Computed values

compound; case; theory; remark; solution energy (taking up monoclinic TaON and giving off monoclinic ZrO2) [eV per Ta]; change on doping in the vacuum-level step (face near the dopants minus far face) [eV]
a free-standing (101) film of 6 cation layers cut from tetragonal (P42/nmc) ZrO2; indexed on a 3.6 × 3.6 × 5.2 Å cell, bare, doped with 1 Ta for Zr and 1 N for O per 45 Å² cell, dopants in the second cation layer; r2SCAN+rVV10; not checked against measurements; 0.518; -0.81